Task: estimate the BEEF-vdW on rescaled rev-vdW-DF2 geometries result for O migration toward the interior of NiSi at its Ni/Si-terminated (111) facet (lattice parameters ordered b < a < c, 1.3 atoms nm⁻² O, O moving from its lowest-energy site at 0–2.15 Å depth to its lowest-energy site at 2.15–4.3 Å depth) (remark: not checked against measurements; a host atom moved far off its site; metastable, as a structure with a displaced host atom lies over 1 eV lower; the saddle leads to a state with a displaced host atom; not the effective barrier, as the route passes a lower minimum that would trap the atom).
Answer: E_TS − E_IS without zero-point energy 0.34 eV

Task: estimate the r2SCAN+rVV10 on rescaled rev-vdW-DF2 geometries result for outward diffusion of F at the Co/Si-terminated CoSi2(110) surface (1.2 F atoms/nm², from its most stable site 2.15 to 4.3 Å deep to that up to 2.15 Å deep) (remark: not checked against measurements; not the effective barrier, as the route passes a lower minimum that would trap the atom).
Answer: E_TS − E_IS without zero-point energy 0.73 eV

Task: estimate the RPBE on rescaled rev-vdW-DF2 geometries result for S out-diffusion at the Si/Ti-terminated C54-TiSi2(131) surface (axes a < b < c, 1.4 S atoms/nm², from its most stable site 2.15 to 4.3 Å deep to that on the surface) (remark: not checked against measurements; a host atom moved far off its site; metastable, as a structure with a displaced host atom lies over 1 eV lower; a lower minimum on the inner side makes the barrier from there higher; the saddle leads to a state with a displaced host atom; not the effective barrier, as the route passes a lower minimum that would trap the atom).
Answer: E_TS − E_IS without zero-point energy 0.28 eV

Q: What does RPBE on rescaled rev-vdW-DF2 geometries give for inward diffusion of O at the Al-terminated NiAl(100) surface (the most weakly bound atom of an adsorbed layer of 10.6 O atoms/nm² (7 per cell), with the others left on the surface, from its most stable site up to 2.15 Å deep to that 2.15 to 4.3 Å deep) (remark: not checked against measurements; the layer reconstructs the surface, and other reconstructions may be lower; a whole plane shifted sideways, so it may depend on the slab's size; metastable, as a structure with a displaced host atom lies lower; the saddle leads to a state with a displaced host atom; not the effective barrier, as the route passes a lower minimum that would trap the atom)?
A: The E_TS − E_IS without zero-point energy is 1.58 eV.